Computed values

At the r²SCAN+rVV10 level, the reaction C=C + HBr → C(Br)-CH of one molecule with one C=C bond in amorphous hydrogenated carbon (a-C:H) containing 36 at.% hydrogen (C96H54 model) (at one 1.37 Å bond picked for a low product, with the attacked C bonded to 1 H and 2 C, and the double bond's other C to 3 C at angles of 108° and 127° to the bond, with the molecule beside it, before it reacts) (remark: the glass is a bond-switching model; other bonds change too; the molecule is no longer intact at the start) shows a distance from the attacked C to the double bond's other C of 1.55 Å, a d(C–Br) between the attacked atom and the Br from the molecule of 3.54 Å, a Br(molecule)–H(transferred) distance of 2.49 Å and a distance from the double bond's other C to the transferred H of 2.19 Å.